## Au1 Pd3 Te8 in C2/m, monoclinic, neutral V_{Pd} (site 2 of 2), 36-atom host supercell
mBEEF results
density of states within about 0.4 eV of the Fermi level: 0.497 states/eV per atom

## Ga2 Nb1 Pt9 in P4/mmm, tetragonal, Cd_{Ga}, sublattice concentration 1/4
HSEsol results
density of states within about 0.4 eV of the Fermi level: 0.384 states/eV per atom